Computed values

Crystal & Space group & Case & Method & Remark & Result & expt. \\
\hline
Ca6AuSb2 & P-62m, #189 & (10-10) face, 14.2 Å slab & HISS & doubtful: it includes the strain energy of another functional's geometry & surface energy 0.53 J/m² & - \\
WSeTe & C2/m, #12 & - & r²SCAN+D3(BJ) & - & energy of formation -0.35 eV per atom & - \\
BaCuAsS4 & I-4, #82 & neutral As-site vacancy (V_As), 28-atom host supercell, chemical potentials taken from the elemental phases & HSE06 & doubtful: it includes the strain energy of another functional's geometry & defect formation energy 2.40 eV & - \\
zircon GdVO4 & - & vanadium-site Ag (Ag_V), 1 out of 6 & PBEsol & - & largest spin moment on one atom 6.878 μB & - \\
GeSiC & Cm & (010) surface, 9.9 Å film & PBEsol & - & surface energy 1.15 J/m² & - \\
RbNa2As & Pmmn, #59 & - & PET-MAD-S 1.6 (machine-learned potential) & doubtful: it relaxed to a cell whose proportions differ from the given one's by over 8% & bulk modulus 16 GPa & - \\
CoPdGe2Si2 & R3m, #160 & - & r2SCAN & - & density of states within about 0.4 eV of the Fermi level 0.241 states/eV per atom & - \\
Hf2WSi2 & P4/mbm, #127 & - & r2SCAN & - & elastic constant C33 277.6 GPa; elastic constant C44 153.0 GPa; Poisson's ratio (Hill average) 0.231; longitudinal speed of sound in a polycrystal 5.466 km/s; transverse speed of sound in a polycrystal 3.235 km/s; elastic Debye temperature 419.0 K & - \\
SrCd6ZnAg3 & Amm2, #38 & - & r2SCAN & - & transverse speed of sound in a polycrystal 1.225 km/s; elastic Debye temperature 147.4 K & - \\
theta-Al2Cu & - & neutral Al-site vacancy (V_Al), simulation box of 24 atoms & PBEsol & - & density of states within about 0.4 eV of the Fermi level 0.373 states/eV per atom & - \\
Ti6CN2 & P42/mnm, #136 & (001) face, 18.2 Å slab & r²SCAN+D3(BJ)-ATM & - & work function 3.03 eV & - \\
BaMnAl3 & Pm-3m, #221 & neutral Al-site vacancy (V_Al), simulation box of 40 atoms & rMS-RPBEl & doubtful & spin polarisation near the Fermi level -13.31 %; net spin moment of the cell 3.228 μB; largest spin moment on one atom 2.589 μB & - \\
chalcostibite CuSbS2 & - & - & HSE06 & - & computed widest gap near the Fermi level 1.582 eV; computed gap between filled and empty levels 1.582 eV & band gap 1.5 eV (direct, p-type) \\
Al3B5P5As3 & P3m1, #156 & Al-site Hg (Hg_Al) (site 2 of 3), 1 out of 9 & r2SCAN & - & substitution energy 2.13 eV & - \\
CaSc4Se5 & C2/m, #12 & Sc-site Hf (Hf_Sc) (site 1 of 2), 1 out of 12 & r2SCAN & - & lattice constant a 13.04 Å; lattice constant b 3.910 Å; lattice constant c 9.585 Å; mean distance from the doped site to its 6 nearest neighbours 2.756 Å; change in volume per atom -0.270 % & - \\
rock-salt YN & Fm-3m & As substituting for N, 1 in 27 & r2SCAN & - & lattice constant a 4.935 Å; mean distance from the doped site to its 6 nearest neighbours 2.638 Å; change in volume per atom 2.419 % & - \\